DFT results

According to SCAN, ordered Si0.75Ge0.25O2 [P3m1] (remark: doubtful: it includes the strain energy of another functional's geometry) has an energy of mixing from SiO2 and GeO2 in the P63/mmc structure of 15.23 meV/atom. According to SevenNet-0 (machine-learned potential), ordered Si0.25Ge0.75O2 [P3m1] (remark: doubtful: the cell and its end members may not have kept one structure) has an energy of mixing from SiO2 and GeO2 in the P63/mmc structure of 9.115 meV/atom.